Simulation summary

AlBP2 (space group P-4m2), -1.5% biaxial strain in the (110) plane; PBEsol; (110) out-of-plane strain 1.352 %
GaInN₂ (space group P4̄m2, no. 115), biaxially strained by +1% in the (110) plane; PBEsol; (110) out-of-plane strain -1.243 %